According to PBE0-D3(BJ)/SMD//B3LYP-D4, the aqueous oxidation of the Si-H bond of Si(SiH3)2F-H (a cluster model of silicon) by peracetic acid (3 further explicit waters, etchant at 1 mol/L, multistep oxidation) (remark: this method missed its lab check; the change with temperature is unreliable) has a log10(k_Eyring/s⁻¹) per bond at 80 °C with 1 mol/L etchant of 0.8.
At the r²SCAN-D4/SMD//B3LYP-D4 level, the aqueous cleavage of the Si-Ge bond of SiF3-GeH3 (a cluster model of SiGe) by HF2⁻ (3 further explicit waters, etchant at 1 mol/L, associative path) (remark: this method missed its lab check; the change with temperature is unreliable; ωB97M-V's barriers for Ge and SiGe are far above those from measured etch rates) shows a log10(k_Eyring/s⁻¹) per bond at 80 °C with 1 mol/L etchant of 7.5.
According to LC-ωPBE-D3(BJ)/SMD//B3LYP-D4, the aqueous Si(OH)₃-CH₂SiH₃ + OH⁻ reaction (Si-C bond broken, SiC or SiCO cluster model) (3 additional explicit water molecules, 1 M etchant, associative mechanism) (remark: this method missed its lab check; the change with temperature is unreliable) has a log10(k_Eyring/s⁻¹) per bond at 80 °C with 1 mol/L etchant of -4.8.
At the r²SCAN-D4/SMD//B3LYP-D4 level, the aqueous cleavage of the Si-H bond of SiH2(SiH3)-H (a cluster model of silicon) by OH⁻ (3 further explicit waters, etchant at 1 mol/L, associative path) (remark: this method missed its lab check; the change with temperature is unreliable) shows a log10(k_Eyring/s⁻¹) per bond at 80 °C with 1 mol/L etchant of 2.4.
According to ωB97M-V/C-PCM//B3LYP-D4, acidic B–N hydrolysis (cluster: B(OH)₂-NHSiH₃, model for: SiBN, etchant: aq. H₃O⁺) (3 additional explicit water molecules, 1 M etchant, associative mechanism) (remark: this method missed its lab check; the change with temperature is unreliable) has a log10(k_Eyring/s⁻¹) per bond at 80 °C with 1 mol/L etchant of 4.1 and a log10(k_Eyring/s⁻¹) per bond at 160 °C with 1 mol/L etchant of 3.9.
According to LC-ωPBE-D3(BJ)/SMD//B3LYP-D4, the aqueous cleavage of the Ge-Ge bond of Ge(GeH3)(OH)2-GeH3 (a cluster model of germanium) by HF2⁻ (3 further explicit waters, etchant at 1 mol/L, associative path) (remark: this method missed its lab check; the change with temperature is unreliable; a lower path may exist; ωB97M-V's barriers for Ge and SiGe are far above those from measured etch rates) has a log10(k_Eyring/s⁻¹) per bond at 80 °C with 1 mol/L etchant of -11.3.
At the r²SCAN-D4/SMD//B3LYP-D4 level, HF-induced splitting of Si(OSiH₃)₂(OH)-OSiH₃ (SiO₂ model cluster) at its Si–O bond under aqueous conditions (3 additional explicit water molecules, 1 M etchant, associative mechanism) (remark: this method missed its lab check; the change with temperature is unreliable) shows a log10(k_Eyring/s⁻¹) per bond at 80 °C with 1 mol/L etchant of 3.5.
At the r²SCAN-D4/SMD//B3LYP-D4 level, the solution-phase oxidation by HO₂⁻ of the Ge–Si linkage in GeH(GeH₃)(SiH₃)–SiH₃ (a cluster mimicking SiGe, with water as solvent) (explicit solvation by 3 extra waters, 1 molar etchant, oxidation in more than one elementary step) (remark: this method missed its lab check; the change with temperature is unreliable; ωB97M-V's barriers for Ge and SiGe are far above those from measured etch rates) shows a log10(k_Eyring/s⁻¹) per bond at 80 °C with 1 mol/L etchant of 6.3.
At the ωB97M-V/C-PCM//B3LYP-D4 level, HF₂⁻ attack in water that opens the SiF₂O(SiH₂O)₂ ring (a cluster mimicking strained SiO₂) at the Si–O bond of SiF₂-O (3 additional explicit water molecules, 1 M etchant, associative mechanism) (remark: this method missed its lab check; the change with temperature is unreliable) shows a log10(k_Eyring/s⁻¹) per bond at 80 °C with 1 mol/L etchant of 7.2.
According to DLPNO-CCSD(T)/CBS//B3LYP-D4 plus ωB97M-V/SMD solvation, Si–O bond cleavage in Si(OSiH₃)(OH)F-OSiH₃ (a cluster model of SiO₂) by F⁻ in aqueous solution (3 additional explicit water molecules, 1 M etchant, associative mechanism) (remark: this method missed its lab check; the change with temperature is unreliable) has a log10(k_Eyring/s⁻¹) per bond at 80 °C with 1 mol/L etchant of -0.2.
At the PBE0-D3(BJ)/SMD//B3LYP-D4 level, Si-C bond breaking by OH⁻ in the water-solvated SiF₃-CH₃ cluster model of a low-permittivity organosilicate (1 further explicit water, etchant at 1 mol/L, associative path) (remark: this method missed its lab check; the change with temperature is unreliable; with so few waters the separated reactants lie too high, so the etchant seems too reactive) shows a log10(k_Eyring/s⁻¹) per bond at 80 °C with 1 mol/L etchant of -8.2.
At the LC-ωPBE-D3(BJ)/SMD//B3LYP-D4 level, the reaction in water in which HO₂⁻ retains its O–O bond while cleaving the Al–O bond of an Al(OH)₂(H₂O)-OAl(OH)₂(H₂O) cluster used to model Al₂O₃ (1 M etchant, 3 more waters treated explicitly, bond from the metal to the incoming group forms first) (remark: this method missed its lab check; the change with temperature is unreliable; the metal has fewer neighbors than in many solids, so may react far more easily than its film; the metal may hold too few waters; ωB97M-V's barriers on metals are below measured ones; forms with a further bridge, which can be much lower, were left out) shows a log10(k_Eyring/s⁻¹) per bond at 80 °C with 1 mol/L etchant of 5.0.
At the PBE0-D3(BJ)/SMD//B3LYP-D4 level, Si–Ge bond cleavage in SiH₂(GeH₃)-GeH₃ (a cluster model of SiGe) by F⁻ in aqueous solution (3 additional explicit water molecules, 1 M etchant, associative mechanism) (remark: this method missed its lab check; the change with temperature is unreliable; ωB97M-V's barriers for Ge and SiGe are far above those from measured etch rates) shows a log10(k_Eyring/s⁻¹) per bond at 80 °C with 1 mol/L etchant of -1.5.
At the ωB97M-V/C-PCM//B3LYP-D4 level, aqueous-phase OH⁻ attack cleaving the Si–O linkage of a SiF₃-OAs(OH)₂ cluster representing arsenic-doped oxide (3 additional explicit water molecules, 1 M etchant, associative mechanism) (remark: this method missed its lab check; the change with temperature is unreliable) shows a log10(k_Eyring/s⁻¹) per bond at 80 °C with 1 mol/L etchant of 1.9.
According to r²SCAN-D4/SMD//B3LYP-D4, Si–O bond cleavage in Si(OSiH₃)(OH)F-OSiH₃ (a cluster model of SiO₂) by OH⁻ in aqueous solution (3 additional explicit water molecules, 1 M etchant, associative mechanism) (remark: this method missed its lab check; the change with temperature is unreliable) has a log10(k_Eyring/s⁻¹) per bond at 80 °C with 1 mol/L etchant of 4.7.
At the LC-ωPBE-D3(BJ)/SMD//B3LYP-D4 level, the aqueous cleavage of the Ga-O bond of Ga(OH)2(H2O)-OIn(OH)2(H2O) (a cluster model of an oxide of In, Ga, Zn or Sn, such as IGZO or ITO) by oxalic acid (1 M etchant, 3 more waters treated explicitly, bond from the metal to the incoming group forms first) (remark: this method missed its lab check; the change with temperature is unreliable; the metal has fewer neighbors than in many solids, so may react far more easily than its film; the metal may hold too few waters; ωB97M-V's barriers on metals are below measured ones; forms with a further bridge, which can be much lower, were left out) shows a log10(k_Eyring/s⁻¹) per bond at 80 °C with 1 mol/L etchant of 6.4.